First-principles data

formula & symmetry & case & theory & volume [Å³ per atom] \\
\hline
CoNiAl$_{2}$ & Cmmm, No. 65 & +0.5% biaxial strain in the (001) plane & PBEsol & 11.6 \\
Pb$_{3}$SnTe$_{4}$ & P4/mmm, No. 123 & - & PBE & 34.8 \\